Formula; System; Functional; Remark; Energy of the pre-reaction complex relative to the gas-phase molecule and the bare glass [eV]
Si-rich a-SiN:H with 13 at.% H (Si52N56H16 model); reaction Si-Si + NH3 → Si-NH2 + H-Si of one molecule with one Si-Si bond, at one 2.37 Å bond picked as typical, with the attacked Si bonded to 2 N and 2 Si, and the leaving Si to 1 H, 2 N and 1 Si at angles of 100°, 114° and 119° to the bond; PBE0-D3(BJ) on r2SCAN+rVV10 geometries; "not checked against measurements; the glass is a bond-switching model"; -0.63
amorphous SiCN:H with a hydrogen content of 21 at.% (simulation cell Si46N32C26H28); reaction Si-C + H2 → Si-H + H-C of one molecule with one Si-C bond, scissile bond of 2.09 Å chosen to give a low-energy transition structure, attacked Si center bearing 2 N and 2 C, departing C bearing 1 H and 3 Si, angled 101°, 111° and 129° from that bond; r2SCAN on r2SCAN+rVV10 geometries; "not checked against measurements; the glass is a bond-switching model; this glass's gap and easiest reactions may be those of defects"; 0.89
amorphous phase of Si4O5N2; reaction Si-N + H2 → Si-H + H-N of one molecule with one Si-N bond, one typical site, r(Si–N) = 1.74 Å, CN of attacked Si = 2 O + 2 N, CN of leaving N = 3 Si, θ(Si–N–Si) = 115°, 126° from the reacting bond; r2SCAN on r2SCAN+rVV10 geometries; "not checked against measurements; a learned potential made the glass"; 0.12
amorphous Ta2O5; reaction Ta-O + H2S → Ta-SH + H-O of one molecule with one Ta-O bond, at one 1.94 Å bond picked for a low product, with the attacked Ta bonded to 6 O, and the leaving O to 2 Ta at an angle of 133° to the bond; r2SCAN+rVV10; "not checked against measurements; a learned potential made the glass; other bonds change too; the search is unsure in glasses with a metal"; 0.11
amorphous SiOCN network in which 11% of the atoms are hydrogen (simulation cell Si40O40N18C10H14); reaction Si-O + H2S → Si-SH + H-O of one molecule with one Si-O bond, attack on the Si of an SiO4 unit at one 1.63 Å bond chosen for a low saddle point, leaving O shared by 2 Si with a bridging angle of 144°; PBE0-D3(BJ) on r2SCAN+rVV10 geometries; "not checked against measurements; the glass is a bond-switching model"; -0.67
amorphous La2Si2O7; reaction Si-O + CH3OH → Si-OCH3 + H-O of one molecule with one Si-O bond, at one 1.62 Å bond picked for a low transition state, with the attacked Si bonded to 4 O, and the leaving O to 1 Si and 2 La at angles of 85° and 125° to the bond; r2SCAN+rVV10; "not checked against measurements; a learned potential made the glass; other bonds change too; the search is unsure in glasses with a metal"; -1.10
amorphous phase of GeS2; reaction Ge-S + NH3 → Ge-NH2 + H-S of one molecule with one Ge-S bond, at a typical Ge–S–Ge linkage of 109°, breaking bond 2.23 Å, target Ge bonded to 4 S, leaving S to 2 Ge; r2SCAN+rVV10; "not checked against measurements; a learned potential made the glass"; 0.07
amorphous SiOₓ with x = 1.75 (modelled as Si40O70); reaction Si-O + HCl → Si-Cl + H-O of one molecule with one Si-O bond, at one 1.64 Å bond picked for a low product, with the attacked Si bonded to 3 O and 1 Si, and the leaving O to 2 Si at an angle of 139° to the bond; r2SCAN+rVV10; "not checked against measurements; the glass is a bond-switching model"; 0.62